HSE06 on r²SCAN geometries predicts that a Zn atom (bonded to 4 O; 2.39 Å from the defect) at an O vacancy (charge +2; the missing O was bonded to 4 Zn; nearest metals Zn at 1.7 Å, Zn at 2.4 Å, Zn at 2.7 Å, Zn at 2.9 Å and In at 3.1 Å) in amorphous oxide of In and Zn in the atomic ratio 1:5 (remark: such values missed their lab check; a learned potential made the glass; includes a lasting rearrangement of the glass) has a ⁶⁷Zn NQCC (C_Q) of 19.3 MHz.
HSE06 on r²SCAN geometries gives a Zn atom (bonded to 4 O at 1.93 to 2.15 Å) in a-In–Ga–Zn–O with cation ratio In:Ga:Zn = 1:3:2 (defect-free, quenched sample 6) (remark: such values missed their lab check; a learned potential made the glass) a ⁶⁷Zn NQCC (C_Q) of -29.0 MHz.
LAK on r²SCAN geometries gives a Zn atom (bonded to 4 O; 3.04 Å from the defect) at interstitial H (charge -1; as H on metal; nearest metals In at 1.8 Å, Zn at 2.4 Å, Zn at 2.5 Å, In at 2.8 Å and Zn at 3.0 Å) in a-In–Ga–Zn–O with cation ratio In:Ga:Zn = 2:1:3 (remark: such values missed their lab check; a learned potential made the glass; usually not the lowest form at this charge) a ⁶⁷Zn NQCC (C_Q) of -26.2 MHz.
LAK on r²SCAN geometries predicts that a Zn atom (bonded to 4 O; 3.14 Å from the defect) at an O vacancy holding one H (charge +1; as H on metal; the missing O was bonded to 4 Zn; nearest metals Zn at 1.9 Å, Zn at 1.9 Å, Zn at 2.4 Å, Zn at 3.1 Å and Zn at 3.2 Å) in amorphous oxide of In and Zn in the atomic ratio 1:2 (remark: such values missed their lab check; a learned potential made the glass) has a ⁶⁷Zn NQCC (C_Q) of 20.0 MHz.
r²SCAN predicts that a Zn atom (bonded to 4 O; 3.57 Å from the defect) at an O vacancy with one H 2.6 Å away (charge -1; as H on metal; the missing O was bonded to 1 In, 1 Ga and 1 Zn; the metals nearest to the vacant site are In at 1.5 Å, Ga at 1.6 Å, Ga at 2.6 Å, Ga at 3.5 Å and Ga at 3.6 Å) in am-InGaZnO₄ (remark: such values missed their lab check; a learned potential made the glass; the structure isn't a minimum in HSE06; metals trap two of the electrons, and in HSE06 such forms are almost never as stable as charge +1) has a ⁶⁷Zn NQCC (C_Q) of 22.1 MHz and a quadrupole asymmetry parameter η of 0.68.
LAK on r²SCAN geometries predicts that a Zn atom (bonded to 5 O; 3.97 Å from the defect) at an O vacancy (charge 0; the missing O was bonded to 1 In and 2 Ga; nearest metals Ga at 1.6 Å, In at 1.9 Å, Ga at 2.4 Å, Zn at 2.8 Å and In at 3.6 Å) in a-In–Ga–Zn–O with cation ratio In:Ga:Zn = 1:2:1 (remark: such values missed their lab check; a learned potential made the glass) has a ⁶⁷Zn NQCC (C_Q) of 12.3 MHz.
r²SCAN predicts that a Zn atom (bonded to 4 O; 3.91 Å from the defect) at an O vacancy holding one H (charge -1; as H on metal; the missing O was bonded to 1 Ga and 2 Zn; nearest metals Zn at 1.4 Å, Ga at 1.6 Å, Zn at 2.3 Å, Zn at 3.2 Å and Zn at 3.3 Å) in amorphous Ga-Zn oxide (Ga:Zn = 1:2) (remark: such values missed their lab check; a learned potential made the glass; metals trap two of the electrons, and in HSE06 such forms are almost never as stable as charge +1) has a ⁶⁷Zn NQCC (C_Q) of -23.3 MHz and a quadrupole asymmetry parameter η of 0.78.
r²SCAN predicts that a Zn atom (bonded to 4 O; 3.94 Å from the defect) at an O vacancy (charge +2; the missing O was bonded to 1 Ga and 2 Zn; nearest metals Zn at 2.1 Å, Zn at 2.3 Å, Ga at 2.9 Å, Zn at 3.1 Å and Zn at 3.2 Å) in a-In–Ga–Zn–O with cation ratio In:Ga:Zn = 1:1:4 (remark: such values missed their lab check; a learned potential made the glass) has a ⁶⁷Zn NQCC (C_Q) of -11.0 MHz and a quadrupole asymmetry parameter η of 0.83.
r²SCAN predicts that a Zn atom (bonded to 5 O; 3.84 Å from the defect) at an O vacancy with one H 2.0 Å away (charge -1; as H on metal; the missing O was bonded to 1 In and 2 Ga; the metals nearest to the vacant site are Ga at 1.5 Å, In at 1.6 Å, Ga at 2.3 Å, Ga at 3.3 Å and Zn at 3.6 Å) in a-In–Ga–Zn–O with cation ratio In:Ga:Zn = 1:4:1 (remark: such values missed their lab check; a learned potential made the glass; metals trap two of the electrons, and in HSE06 such forms are almost never as stable as charge +1) has a ⁶⁷Zn NQCC (C_Q) of -16.5 MHz and a quadrupole asymmetry parameter η of 0.55.
LAK on r²SCAN geometries gives a Zn atom (bonded to 4 O; 3.84 Å from the defect) at interstitial H (charge -1; as a hydroxyl; nearest metals Zn at 2.4 Å, Zn at 2.5 Å, Zn at 2.5 Å, Zn at 2.8 Å and Zn at 3.1 Å) in amorphous Ga-Zn oxide (Ga:Zn = 1:5) (remark: such values missed their lab check; a learned potential made the glass; it may ionize in a larger cell; metals trap two of the electrons, and in HSE06 such forms are almost never as stable as charge +1) a ⁶⁷Zn NQCC (C_Q) of 31.9 MHz.
HSE06 on r²SCAN geometries gives a Zn atom (bonded to 4 O at 1.96 to 2.02 Å) in a-In–Ga–Zn–O with cation ratio In:Ga:Zn = 1:3:6 (defect-free, quenched sample 5) (remark: such values missed their lab check; a learned potential made the glass) a ⁶⁷Zn NQCC (C_Q) of 6.1 MHz.
HSE06 on r²SCAN geometries gives a Zn atom (bonded to 4 O at 1.97 to 2.08 Å) in amorphous oxide of Ga and Zn in the atomic ratio 1:1 (defect-free, quenched sample 7) (remark: such values missed their lab check; a learned potential made the glass) a ⁶⁷Zn NQCC (C_Q) of 26.0 MHz.
HSE06 on r²SCAN geometries gives a Zn atom (bonded to 5 O at 1.99 to 2.27 Å) in amorphous oxide of In and Zn in the atomic ratio 2:1 (defect-free, quenched sample 4) (remark: such values missed their lab check; a learned potential made the glass) a ⁶⁷Zn NQCC (C_Q) of 14.3 MHz.
r²SCAN gives a Zn atom (bonded to 4 O; 3.40 Å from the defect) at an O vacancy with one H 2.1 Å away (charge -1; as H on metal; the missing O was bonded to 1 Ga and 3 Zn; the metals nearest to the vacant site are Ga at 1.5 Å, Zn at 1.7 Å, Zn at 1.8 Å, Zn at 2.0 Å and Zn at 3.3 Å) in a-In–Ga–Zn–O with cation ratio In:Ga:Zn = 1:1:2 (remark: such values missed their lab check; a learned potential made the glass; it may ionize in a larger cell; metals trap two of the electrons, and in HSE06 such forms are almost never as stable as charge +1) a ⁶⁷Zn NQCC (C_Q) of -29.1 MHz and a quadrupole asymmetry parameter η of 0.33.
r²SCAN predicts that a Zn atom (bonded to 4 O; 3.32 Å from the defect) at an O vacancy with one H 3.4 Å away (charge +1; as H on metal; the missing O was bonded to 2 Ga and 1 Zn; the metals nearest to the vacant site are Ga at 1.7 Å, Ga at 2.0 Å, Zn at 2.1 Å, Ga at 3.3 Å and Zn at 3.4 Å) in amorphous oxide of Ga and Zn in the atomic ratio 2:1 (remark: such values missed their lab check; a learned potential made the glass) has a ⁶⁷Zn NQCC (C_Q) of -16.9 MHz and a quadrupole asymmetry parameter η of 0.47.
r²SCAN predicts that a Zn atom (bonded to 4 O at 1.91 to 2.03 Å) in amorphous oxide of Ga and Zn in the atomic ratio 5:1 (defect-free, quenched sample 3) (remark: such values missed their lab check; a learned potential made the glass) has a ⁶⁷Zn NQCC (C_Q) of -16.7 MHz and a quadrupole asymmetry parameter η of 0.83.